First-principles data

Calculations on an O atom (bonded to 1 In, 1 Ga and 1 Zn at 1.84 to 2.11 Å) in amorphous 2:2:1 indium-gallium-zinc oxide (undefected host, quenched structure no. 8) with HSE06 on r²SCAN geometries (remark: such values missed their lab check; a learned potential made the glass) yield a C_Q (e²qQ/h) of ¹⁷O of 4.89 MHz.
Calculations on Mo(CO)6 adsorbed on a full inhibitor layer of 2,2,6,6-tetramethyl-3,5-heptanedione (enol) (bound by Hthd + NH2* → C11H19O2* + NH3; 1.7 per nm²), less one molecule per cell, on amorphous Si3N4 with 4.3 NH2 and 4.3 NH per nm² (1.16 nm² cell) with transition-state theory on optB88-vdW//r²SCAN+rVV10 (remark: not checked against measurements; one patch of a glass that a learned potential made; the reference layer relaxed to a lower form; the slab has a lower form; with estimated vibrations) yield an Arrhenius activation energy of molecular desorption at 250 °C of 0.73 eV, a log10(k_des/s⁻¹) for molecular desorption at 150 °C of 7.7, a log10(k_des/s⁻¹) for molecular desorption at 250 °C of 9.4 and a log10(k_des/s⁻¹) for molecular desorption at 350 °C of 10.5.
Calculations on C in place of one Al atom in the top plane of the Al/Ni-terminated NiAl(110) surface (C relaxes off the site) with r²SCAN+rVV10 on rescaled rev-vdW-DF2 geometries (remark: the same calculation in rev-vdW-DF2 missed its lab check on pure metals; reference state: metastable, as a structure with a displaced host atom lies lower) yield an impurity segregation energy, E(this site) − E(same site type 4.2 Å deep) of -0.83 eV.
Calculations on the reaction 2 NiCp2(g) + Si2H6(g) → Ni2Si(s) + cyclo[CH(SiH3)CHCHCHCH](g) + 3 CpH(g) with ωB97M-V with measured sublimation enthalpies and rev-vdW-DF2's formation energy of the solid (remark: this method missed its lab check) yield a ΔH_rxn(298 K) of -3.56 eV.
With optB88-vdW//PBE0-D3(BJ), we obtain for the gas-phase reaction AlBrI2 → AlI2 + Br (remark: not checked against measurements) an enthalpy change for the reaction at 298 K of 376.0 kJ/mol.
With optB88-vdW//rev-vdW-DF2, we obtain for the reaction Ru(CH2CHCHCH2)(PhEt)(g) + 24 H2O(g) → Ru(s) + 12 CO2(g) + 32 H2(g) (PhEt: ethylbenzene) (remark: this method missed its lab check, putting depositions too far uphill) a reaction energy (electronic) of 9.43 eV, a thermodynamic driving force as ΔG of reaction at 200 °C, each gas at 1 bar of -5.86 eV, a thermodynamic driving force as ΔG of reaction at 300 °C, each gas at 1 bar of -7.87 eV and a thermodynamic driving force as ΔG of reaction at 400 °C, each gas at 1 bar of -9.97 eV.
With r²SCAN+rVV10, we obtain for a trivalent silicon defect bonded to two Si atoms and one O atom near the interface of La-doped HfO₂/SiO₂ on Si(001) (0.5 Å into the Si from interface 1, the upper (001) face of Si against SiO2, total charge 0, reaction: Si• + H2 → Si-H + H) (remark: one path at one site in one model; the released atom ends up bonded, not free; may include a change elsewhere in the stack; the same calculation in HSE06 missed its lab check) an activation energy of the forward reaction of 0.94 eV.
With scalar-relativistic r²SCAN, we obtain for the isolated neutral O–Hf diatomic system (lowest-energy spin-unrestricted solution found) (remark: spin-contaminated, so the true ground state's may differ) a net unpaired electron count at an internuclear distance of 1.4 Å of 0.00 and a net unpaired electron count at an internuclear distance of 1.5 Å of 0.00.
With harmonic transition-state theory on optB88-vdW//rev-vdW-DF2, we obtain for the reaction Rh(MeCp)(chd)* + O* → Rh(chd)* + cyclo[C(CH3)(O)CHCHCHCH]* on Rh(211) (chd: 1,3-cyclohexadiene) (remark: the same calculation in rev-vdW-DF2 missed its lab check on barriers; the barrier may be too low, as DFT didn't follow the whole path; only an estimate, as no saddle converged) a log10 of the forward rate coefficient in s⁻¹ per surface site at 200 °C, for unit coverages of the reactants of 0.3, a log10 of the forward rate coefficient in s⁻¹ per surface site at 300 °C, for unit coverages of the reactants of 2.5, a log10 of the forward rate coefficient in s⁻¹ per surface site at 400 °C, for unit coverages of the reactants of 4.1 and a log10(k_rev/s⁻¹) at 300 °C, per site at unit coverages of -6.2.
Calculations on an I atom (no bond to the surface; accepting 3 H bonds from O) of reacted SiI4 (split into I3Si (on O) and I (with no bond to the surface)) on amorphous Al₂O₃ with a surface OH density of 7.2 nm⁻² (adsorbed at an areal density of 0.90/nm²) with HSE06 ΔSCF on r²SCAN+rVV10 geometries (remark: not checked against measurements; one small patch, and a learned potential made the glass; the surface is metastable, as it has a lower form; other products may be lower) yield an I 3d5/2 core-electron binding energy shift (ΔCEBE) relative to I bound to Si in an isolated SiI₄ molecule of -2.94 eV.
Calculations on an unsupported (100) nanosheet of 6 cation layers taken from the Pbcn polymorph of TiO₂ (isostructural with α-PbO₂) (indices in the a, b, c = 4.5, 5.5, 4.9 Å setting, adsorbate-free) with one-shot HSE06 on r²SCAN+rVV10 orbitals and geometries (remark: this method missed its lab check; the k-mesh can miss a band edge) yield an IP (bulk VBM, average of both sides) of 8.83 eV.
With DFT (LDA), we obtain for rutile TiO2 with 1 Sn for Ti in 8 formula units ((001) film at 0% biaxial strain, space group C2/m, the ideal rutile cell's axes a ≤ b) (remark: the same calculation in r2SCAN+rVV10 missed its lab check; r2SCAN+rVV10 missed a lab check of how strain shifts anatase's soft mode; undoped rutile TiO2 comes out much too soft) a soft-mode frequency ωs in the a direction of 34 1/cm, an ω_soft (E ∥ b) of 34 1/cm, a wavenumber of the soft transverse optical phonon polarised along c of 93 1/cm, a soft-mode share of the a-axis lattice permittivity of 0.69, a relative contribution of the soft mode to the lattice dielectric constant along b of 0.69 and a relative contribution of the soft mode to the lattice dielectric constant along c of 0.53.
Calculations on the homogeneous gas reaction in which TiBr₄ and SiH₂Cl₂ swap ligands to yield TiBr₃Cl and SiH₂BrCl with CCSD(T)//ωB97X-D3(BJ) (remark: not checked against measurements; its basis overbinds saddles with such heavy atoms, so the barrier is probably too low) yield an enthalpy of activation at 298 K (singlet pathway, from separated reactants) of 107.0 kJ/mol.
With r²SCAN-D4//ωB97X-D3(BJ), we obtain for the gas-phase ion-pair formation e⁻ + Rh(chd) → Rh⁻ + chd⁺ + e⁻ (chd: 1,3-cyclohexadiene) (remark: not checked against measurements; an atom's spin-orbit lowering may be too small) a thermodynamic energy threshold E_thr at 0 K of 8.90 eV.
With DFT (r2SCAN), we obtain for polar orthorhombic (Pca21) ZrO2 with Ti on 6.25% of the cation sites ((001) film at -2% biaxial strain, one quasi-random Zr30Ti2O64 cell) (remark: not checked against measurements) a cell length a of 5.182 Å, a unit-cell edge b of 4.951 Å and a c lattice parameter of 5.142 Å.
With r²SCAN+rVV10, we obtain for SiMe3(NHSiMe3) adsorbed on AlN(0001), with NH2 on three in four of the top Al atoms and NH3 on the rest (molecular adsorption, coverage 1.00 nm⁻²) (remark: the slab has an unscreened polarization field) a shortest non-bonded adsorbate H to surface N distance of 2.56 Å.